DFT results

Crystal  Theory  Result
gas-phase oxidative addition Rh(MeCp) + SiH4 → RhH(MeCp)(SiH3)  ωB97X-D3(BJ)  Rh Hirshfeld charge (first reactant) 0.23 e; Si–H bond length (reacting bond, second reactant) 1.48 Å; Mayer bond index for the Si-H bond that reacts in the second reactant 0.96; Hirshfeld atomic charge q(Si) in the second reactant 0.29 e
gas-phase oxidative addition Rh(EtCp)(CO) + HBr → RhH(EtCp)Br(CO)  ωB97X-D3(BJ)  Rh Hirshfeld charge (first reactant) 0.21 e; Br–H bond length (reacting bond, second reactant) 1.42 Å; Mayer bond index for the Br-H bond that reacts in the second reactant 0.99; Hirshfeld atomic charge q(Br) in the second reactant -0.10 e